We ran r2SCAN with HSE06 band edges on Sc3In deposited on AlN (0001) (remark: this method failed its lab check) and found that its electron barrier is 2.75 eV and its hole barrier is 2.86 eV.

When Ce2N2Se (01-11) [P-3m1] contacted by YSi2 (101) [I41/amd] is calculated with r2SCAN+rVV10 with HSE06 band edges (remark: this method failed a lab check: a barrier's change between two metals on one substrate), the electron barrier is 0.55 eV and the hole barrier is 1.33 eV.

When the Sn (100)–Pb-terminated PbTiO3 (100) interface is calculated with r2SCAN+rVV10 with HSE06 band edges, the electron barrier is 1.30 eV.

When the Sn (100)–MgF2 (100) interface is calculated with r2SCAN+rVV10 with HSE06 band edges, the electron barrier is 2.17 eV.

We ran r2SCAN with HSE06 band edges on NbAu2 on Si(111) (remark: this method failed its lab check) and found that its electron barrier is 0.55 eV and its hole barrier is 0.57 eV.

We ran r2SCAN with hybrid band edges on a-MgO0.73N0.18/single-layer WSe2 (remark: a learned potential made the glass; this method failed its lab check) and found that its electron barrier is 1.751 eV and its hole barrier is 0.305 eV.

When interfacial F interstitial, NiSi(212) on Si(001) (1.69×10¹⁴ per cm²) is calculated with r2SCAN meta-GGA (remark: another sort of site lies lower; a lone dopant may differ; an idealized interface; this method failed its lab check), the electron barrier is 0.68 eV and the hole barrier is 0.10 eV.

We ran r2SCAN with HSE06 band edges on Lu3Si5 deposited on Si (111), with segregated Te (remark: this method failed its lab check) and found that its electron barrier is 0.12 eV and its hole barrier is 1.00 eV.